Simulation summary

La3CdAlS7 (space group P63), at 600 K by r2SCAN meta-GGA → a-axis κph within one 100 nm crystallite 0.72 W/(m·K), κL ∥ b (within one 100 nm grain) 0.72 W/(m·K), intragranular κ_lat along the c axis (grain size 100 nm) 0.96 W/(m·K)
Zr2Ni2AlSb (space group I-42d) by r²SCAN with spin–orbit coupling (remark: The undoped crystal's own electrons and holes change the coefficient by 10 μV/K or more up to 10¹⁹ per cm³ at 600 K and up to 10²⁰ at 900 K, and the second set's often at heavier doping and lower temperature too. Those values, of which some even have their sign reversed, hang on the gap, and on giving electrons and holes the same relaxation time. HSE06 gives these bands a gap of 0.71 eV) → Seebeck coefficient α at 600 K without doping -384 μV/K, Seebeck coefficient α at 900 K without doping -316 μV/K
Ba6Y2PtRu3O18 (space group P3m1, trigonal) by r²SCAN and HSE06 → ε(0) 24
WMo3Te4S4 (space group P-6m2) by r²SCAN+rVV10 (remark: without LO-TO splitting) → top zone-centre optical mode 438 cm^-1
ScSiSe3 (space group R-3, rhombohedral), electrons as charge carriers by HSE06 with spin–orbit coupling → Seebeck coefficient (1e+18 cm⁻³ doping, 600 K) -680 μV/K, Seebeck coefficient (1e+19 cm⁻³ doping, 600 K) -482 μV/K, Seebeck coefficient (1e+20 cm⁻³ doping, 600 K) -284 μV/K, Seebeck coefficient (1e+21 cm⁻³ doping, 600 K) -104 μV/K
DyRhIn (space group P-62m, hexagonal) by r2SCAN meta-GGA → percentage change in lattice constant a for a volume change of 1% 0.28, percent c-axis strain at 1% volumetric strain 0.44
LaZrO2N (space group Pnma, orthorhombic) by HSE06 hybrid DFT → ε∞ 5.78, refractive index n 2.40, birefringence δ 0.185, reflectance R (hν < Eg) 0.170, optical polarizability 10.3 Å³ per formula unit
Cs2UO4 (space group I4/mmm, tetragonal), at 300 K by r2SCAN meta-GGA → frequency ω at which the normalized cumulative κL of 100 nm grains reaches 50% 82 cm^-1, frequency ω at which the normalized cumulative κL of 100 nm grains reaches 90% 371 cm^-1